DFT results

HfO₂ (Pca2₁, orthorhombic), indium substitutional on hafnium, charge 0, spin 1/2, about C1 symmetry, nucleus: Hf with 7 O at 2.09 to 2.24 Å, 3.54 Å from the atom with the most spin / r²SCAN on HSE06 geometries (remark: a lower, rearranged state exists; the electron may be partly the host's own) / ∫(ρ↑ − ρ↓) dV over the atom's Voronoi cell: -0.005 electrons
4H-SiC (P63mc), vanadium (V, which isn't a vacancy) on Si's site, 4H polytype, charge 0, spin 1/2, on the quasi-cubic site of Si, about Cs symmetry, nucleus: Si with 4 C at 1.87 to 1.89 Å, 3.09 Å from the atom with the most spin, mean of 2 alike, the lower in isotropic coupling's size of 2 such / DD-PBE0 on HSE06 geometries / ∫(ρ↑ − ρ↓) dV over the atom's Voronoi cell: 0.000 electrons